DFT results

Formula & Symmetry & Case & Functional & Remark & Theoretical strength in hydrostatic tension at the first true-stress peak [GPa] & Mean linear strain ε$_{eng}$ at σ$_{peak}$ [%] \\
\hline
aluminium (Al) & Fm$\bar{3}$m & under hydrostatic tension & RPBE & not checked against measurements & 11.3 & 14 \\